Computed values

Formula; Space group; Method; Sizes of spin moments (with spin-orbit coupling, Cu) [μB]
orthorhombic CsTl2Cu2F7; No. 71; r²SCAN; 0.72